DFT results

Crystal, Symmetry, Case, Method, Remark, Result
W3MoO12, Pmm2, -0.8% biaxial strain in the (001) plane, PET-MAD-S 1.6 (machine-learned potential), -, strain-induced change in total energy 2.067 meV/atom; mean in-plane normal stress in the tension-positive convention -2.956 GPa
hexagonal-diamond Ge, P6₃/mmc, under +2.4% shear between [112̄0] and [0001], PET-MAD-S 1.6 (machine-learned potential), -, strain-induced change in total energy 1.340 meV/atom; τ 0.769 GPa
InGaSb2, P3m1, -3.6% uniaxial strain along [11-20], PBEsol, -, strain-induced change in total energy 9.307 meV/atom; uniaxial normal stress (compression negative) -2.600 GPa
AgCuNi₄Sn₂, Pm, under +1.5% shear between [001] and [010], PET-OMat-S (machine-learned potential), -, strain-induced change in total energy 0.369 meV/atom; τ 0.569 GPa
BeMgS₄Zn₂, R3m, under uniaxial strain of +1.2% in the [11̄00] direction, PET-MAD-S 1.6 (machine-learned potential), -, strain-induced change in total energy 0.669 meV/atom; uniaxial normal stress (compression negative) 0.992 GPa
Hf2Sn2Se3S5, Cm, +4.5% shear strain between [010] and [100], PBE+D3(BJ), -, strain-induced change in total energy 4.849 meV/atom; τ 1.477 GPa
C₇GeSi₈, Pm, "ε = +1.5% along [010], all other strain components zero", PET-OMAD-S (machine-learned potential), -, strain-induced change in total energy 2.899 meV/atom; uniaxial normal stress (compression negative) 5.365 GPa
NaFeAs, P4/nmm, -2.4% biaxial strain in the (001) plane, PBEsol, -, strain-induced change in total energy 8.631 meV/atom; mean in-plane normal stress in the tension-positive convention -3.386 GPa
O₂Ti, P3₂21, (0001) in-plane biaxial strain of +2.4%, HSE03, doubtful: it includes the strain energy of another functional's geometry, strain-induced change in total energy 8.171 meV/atom
ordered Sn₀.₇₅Si₀.₂₅, P4̄m2, under uniaxial strain of +1.6% in the [110] direction, PBEsol+D3(BJ), -, strain-induced change in total energy 1.218 meV/atom; uniaxial normal stress (compression negative) 0.855 GPa
CN₄Si₂, Aea2, (001) in-plane biaxial strain of +2.4%, MACE-MPA-0+D3(BJ) (machine-learned potential), -, strain-induced change in total energy 19.58 meV/atom; mean in-plane normal stress in the tension-positive convention 9.481 GPa
ordered InGa₀.₅Al₀.₅O₃, R3, "+1.5% (112̄0) biaxial strain, out-of-plane dimension fixed", SevenNet-l3i5 (machine-learned potential), -, strain-induced change in total energy 5.338 meV/atom; mean in-plane normal stress in the tension-positive convention 4.983 GPa
TiSn2Si3O12, P2, -1% biaxial strain in the (100) plane, PET-MAD-S 1.6 (machine-learned potential), -, strain-induced change in total energy 0.527 meV/atom; mean in-plane normal stress in the tension-positive convention -0.545 GPa
monoclinic CNa₂O₃, -, (001) in-plane biaxial strain of -2.4%, MACE-MPA-0 (machine-learned potential), -, strain-induced change in total energy 4.989 meV/atom; mean in-plane normal stress in the tension-positive convention -2.764 GPa
S₂Se₂SnZr, P3m1, under uniaxial strain of -2% in the [11̄00] direction, PET-MAD-S 1.6+D3(BJ) (machine-learned potential), -, strain-induced change in total energy 3.336 meV/atom; uniaxial normal stress (compression negative) -2.228 GPa
O₆SnSr₂Zr, I4/m, (100) in-plane biaxial strain of +0.75%, rigid-ion Morse (force field), -, strain-induced change in total energy 1.490 meV/atom; mean in-plane normal stress in the tension-positive convention 2.285 GPa